DFT results

At the PBEsol at r²SCAN's lattice level, the $\mathrm{Pd_{Si}}$–$\mathrm{H_{i}}$ center in diamond cubic Si (charge -1, C1 but nearly Cs symmetry, local vibrational mode: the only one, mainly a stretch of Pd-H) (remark: the structure may be metastable in r2SCAN; the ground state's spin is unsure) shows a harmonic frequency calculated in the 64-atom host supercell with one k-point of 1766 1/cm.
At the r²SCAN+rVV10 level, the band of the O-H stretch of hydrogen-bonded OH bonded to Si (the lower in wavenumber of 2 such; one mode per cell) at the reacting site before the step O-SiHCl2* + H2O → O-SiHCl(OH)* + HCl (earlier: SiHCl3 binds at O-H and loses Cl as HCl) on amorphous SiO$_{2}$ with a surface OH density of 4.1 nm⁻² (1.5 nm² cell) (remark: such values missed their lab check in r2SCAN+rVV10; one small patch, and a learned potential made the glass) shows a harmonic wavenumber of 3419 1/cm and a harmonic freq. (deuterated, H → D) of 2493 1/cm.